crystal; space group; case; method; remark; result
LiCoSbO4; No. 74; -; r2SCAN meta-GGA; -; net magnetic moment 0.00 μB/atom
HfSn3C4; No. 215; -; PBE0@PBE; -; theoretical band gap 3.31 eV
LaRu2Si2; No. 139; -; DFT-LDA; -; density of states within about 0.2 eV of the Fermi level 0.427 states/eV per atom
InAl2; I4/mmm; at 8 GPa; PET-OMAD-S (machine-learned potential); -; lowest optical phonon at the zone centre (negative if imaginary) 72.34 cm⁻¹
Pb2NbZrO6; Fm-3m; -; DFT (PBE); without LO-TO splitting; highest zone-center phonon frequency 751 cm-1
Sn2GeC; No. 115; -; SCAN; -; "density of states within about 0.2 eV of the Fermi level 0.153 states/eV per atom; mean Fermi velocity 4.071 10⁵ m/s"
PtNi3Si4; No. 123; -; DFT (PBEsol); -; volume 11.8 Å³/atom
NiHf2; Fm-3m; -; DFT-LDA; -; lowest optical phonon at the zone centre (negative if imaginary) 154.0 cm⁻¹